First-principles data

Zn₃SnHg₂S₆ (P1) by r2SCAN -> calculated minimum direct energy gap 1.460 eV